Simulation summary

r²SCAN+rVV10 predicts that the reaction Ga* + 3 F* + 3 HCl(g) → Ga vacancy + GaCl3(g) + 3 HF(g) at a top Ga atom (originally bonded to 5 F) on amorphous GaF3 (1.39 nm² cell) (remark: this method missed its lab check on which materials etch; one site of one small amorphous model) has an overall reaction energy per atom removed of 1.96 eV.
RPBE//r²SCAN+rVV10 predicts that the reaction Mg* + 2 Cl* + en(g) → Mg vacancy + MgCl2(en)(g) (en = ethylenediamine) at a top Mg atom (originally bonded to 5 Cl) on MgCl2(10-14) (1.56 nm² cell) (remark: not checked against measurements) has an overall reaction energy per atom removed of 0.22 eV.
RPBE//r²SCAN+rVV10 predicts that the reaction Mn* + 2 Cl* + 2 CO(g) → Mn vacancy + MnCl2(CO)2(g) at a top Mn atom (originally bonded to 5 Cl) on (10-14) facet of MnCl2 (1.58 nm² supercell) (remark: not checked against measurements; another spin state is close in energy) has an overall reaction energy per atom removed of 0.55 eV.
RPBE//r²SCAN+rVV10 gives the etch reaction LiF(s) + H(Me2amd)(g) → Li(Me2amd)(g) + HF(g) (Me2amd = N,N'-dimethylacetamidinate) of bulk LiF [Fm-3m] (remark: only r2SCAN+rVV10 has a lab check's verdict) an overall reaction energy per atom removed of 2.80 eV.
r²SCAN+rVV10 predicts that the reaction In* + 3 HCl(g) + 2 CO(g) → In vacancy holding 3 H + InCl3(CO)2(g) at a top In atom (originally bonded to 5 O) on clean In2O3(111), bixbyite (D5_3) structure (1.78 nm² supercell) (remark: not checked against measurements) has an overall reaction energy per atom removed of -2.03 eV.
rev-vdW-DF2//r²SCAN+rVV10 predicts that the etch reaction ZnO(s) + 2 Hacac(g) → Zn(acac)2(g) + H2O(g) of ZnO bulk [P63mc] (remark: only r2SCAN+rVV10 has a lab check's verdict) has an overall reaction energy per atom removed of 0.29 eV.
rev-vdW-DF2//r²SCAN+rVV10 gives the reaction Hf* + 4 F* + 2 CH4(g) → Hf vacancy + HfF2(CH3)2(g) + 2 HF(g) at a top Hf atom (originally bonded to 6 F) on HfOF2 (amorphous) (1.39 nm² supercell) (remark: r2SCAN+rVV10 missed its lab check on which materials etch; one site of one small amorphous model) an overall reaction energy per atom removed of 6.82 eV.
HSE06-D3(BJ)//r²SCAN+rVV10 gives the reaction Al* + 3 F* + 2 Al(CH3)3(g) → Al vacancy + 3 AlF(CH3)2(g) at a top Al atom (originally bonded to 3 O and 3 F) on fluorinated α-Al2O3(0001), θ(F) = 15.3 nm⁻² (1.37 nm² supercell) (remark: r2SCAN+rVV10 missed its lab check on which materials etch) an overall reaction energy per atom removed of 4.06 eV.
ωB97M-V//r²SCAN+rVV10 gives the etch reaction InF3(s) + HBr(g) → InF2Br(g) + HF(g) of bulk InF3 [R-3c] (remark: only r2SCAN+rVV10 has a lab check's verdict) an overall reaction energy per atom removed of 2.60 eV.
r²SCAN+rVV10 predicts that the reaction Al* + 3 F* + Hacac(g) → Al vacancy + AlF2(acac)(g) + HF(g) at a top Al atom (originally bonded to 5 F) on α-AlF3(01-12), five-coordinated site (1.92 nm² supercell) (remark: this method missed its lab check on which materials etch) has an overall reaction energy per atom removed of 4.50 eV.
r²SCAN+rVV10 gives the reaction Zr* + 4 F* + 3 SiH4(g) → Zr vacancy + ZrH3F(g) + 3 SiH3F(g) at a top Zr atom (originally bonded to 6 F) on β-ZrF4 (100) surface (1.54 nm² supercell) (remark: this method missed its lab check on which materials etch) an overall reaction energy per atom removed of 7.08 eV.
r²SCAN+rVV10 predicts that the reaction Hf* + 4 F* + 3 Zn(C2H5)2(g) → Hf vacancy + HfF(C2H5)3(g) + 3 ZnF(C2H5)(g) at a top Hf atom (originally bonded to already come out onto the surface, 6.3 Å from its site, and has 6 F) on fluorinated monoclinic HfO2(-111) surface at a F coverage of 18.3 nm⁻² (restructured surface, 1.31 nm² supercell) (remark: this method missed its lab check on which materials etch; the surface has many rebuilt forms, and lower ones may exist; the surface is metastable, as it has a lower form) has an overall reaction energy per atom removed of 6.37 eV.